Computed values

1. ZnInGaO₄ (indium gallium zinc oxide) in R3m, rhombohedral, substitutional Li impurity at the In site: r2SCAN with HSE06 band edges + a polaron self-interaction correction E_ZPL (electron capture, initial charge -1) 1.74 eV, relaxation energy for electron capture in charge state -1 0.98 eV, mean energy of the phonons coupled to electron capture by a center of charge -1 47 meV, lower bound to the Huang-Rhys S factor for electron capture at a centre in charge state -1 20.9, classical barrier for nonradiative electron capture in the -1 charge state 0.15 eV, spectral width of the emission at T = 300 K (e⁻ capture, initial q = -1) 0.60 eV
2. cubic diamond (carbon), substitutional Zn: r2SCAN with HSE06 band edges E_ZPL (electron capture, initial charge 0) 3.19 eV, relaxation energy for electron capture in charge state 0 0.13 eV, mean energy of the phonons coupled to electron capture by a center of charge 0 125 meV, lower bound to the Huang-Rhys S factor for electron capture at a centre in charge state 0 1.1, classical barrier for nonradiative electron capture in the 0 charge state 17.68 eV, spectral width of the emission at T = 300 K (e⁻ capture, initial q = 0) 0.31 eV
3. Y₃Al₅O₁₂ garnet, interstitial B: DD-RSH-CAM (remark: a lower state may be missing; a charge may not be stable; this method missed its lab check on levels) zero-phonon line (ZPL) for hole capture at q = 0 6.74 eV, reorganization energy for hole capture by the q = 0 defect 1.37 eV, avg. phonon energy (h⁺ capture at q = 0) 88 meV, Huang–Rhys factor (lower bound) for hole capture in the 0 charge state 15.6, crossing-point barrier for nonradiative multiphonon hole capture by the center in charge state 0 5.26 eV, PL band maximum ħω_max for radiative capture of a VBM hole in charge state 0 5.37 eV
4. alpha-aluminum trifluoride in R3̄c, rhombohedral, substitutional Be impurity at the Al site: r2SCAN with HSE06 band edges + a polaron self-interaction correction (remark: this method missed its lab check on levels) E_ZPL (electron capture, initial charge 0) 6.79 eV, relaxation energy for electron capture in charge state 0 2.13 eV, mean energy of the phonons coupled to electron capture by a center of charge 0 64 meV, lower bound to the Huang-Rhys S factor for electron capture at a centre in charge state 0 33.1, classical barrier for nonradiative electron capture in the 0 charge state 2.54 eV, spectral width of the emission at T = 300 K (e⁻ capture, initial q = 0) 0.95 eV